{"formula": "reaction Mo((CH3)3CN)2(N(CH3)2)2* → Mo(CH3C(CH2)(CH3)N)((CH3)3CN)(N(CH3)2)2* + H* on Mo(110) precovered with 3.4 N(CH3)2 per nm²", "case": "1.75 nm² cell", "xc": "rev-vdW-DF2", "remark": "this method missed its lab check on clean surfaces' barriers; the layer rearranges into a higher form than its reference, and a lower one may exist", "forward activation barrier from the adsorbed reactant [eV]": 0.85, "ETS relative to the gas-phase reactant [eV]": 0.32}